DFT results

formula	space group	case	observed	theory	remark	magnetic moment [μB per atom]
MnIr2Al4	R-3m	(0001) surface plane, t_film = 20.1 Å	-	optB88-vdW	-	0.44
MnFe7	I4/mmm	(100) surface, 5.9 Å film	-	DFT (PBEsol)	doubtful	1.77
LiMnF4	P21/c	(010) surface plane, t_film = 7.0 Å	-	LDA+U	-	0.67
CrP4	-	thin film exposing the (001) face, approximately 11 Å thick, with As on the outermost P sites	-	vdW-DF-cx	-	0.15
UMoB4	Cmmm	-	-	DFT-LDA	doubtful	0.00
Ca2CoMoO6	I4/m	-	-	DFT-LDA	-	0.30
TiFeCuAl	F-43m	(110) surface plane, t_film = 8.3 Å	-	DFT (PBEsol)	doubtful	0.03
ZnVO3	P-1	(001) surface, 19.9 Å film	-	HSE06 hybrid DFT	-	0.20
hcp Ni	P63/mmc	-	Ni (Fm-3m): saturation moment per atom 0.606 μB (extrapolated to 0 K)	WC	-	0.61
Mg4MnSTe4	I-4	(100) surface plane, t_film = 9.8 Å	-	DFT (PBEsol)	-	0.50
TiTa2Te4	C2/m	(110) surface, 3.5 Å film	-	DFT (PBEsol)	-	0.25
SrMnRhGe2	I-4m2	(100) surface plane, t_film = 8.2 Å	-	HSE06 hybrid DFT	-	0.71
RuNi8	I4/mmm	-	-	LDA (VWN)	-	0.56
CeTeCl	P4/nmm	-	-	GAM	-	0.33
Fe2C	Pbcm	(010) surface, 9.7 Å film	-	GAM	-	1.34
Sr2Fe2OSe2F2	I4/mmm	(100) surface plane, t_film = 4.0 Å	-	DFT (PBEsol)	-	0.88